First-principles data

1. Co₂HfSi₂ (space group No. 139), Pt substituting for Co, substitution level 1/10: vdW-DF2 electronic density of states near the Fermi level (within about 0.4 eV) 0.628 states/eV per atom
2. In₄Pd₁₁Si (space group No. 8), closely spaced dopants: HSE06 electronic density of states near the Fermi level (within about 0.4 eV) 0.267 states/eV per atom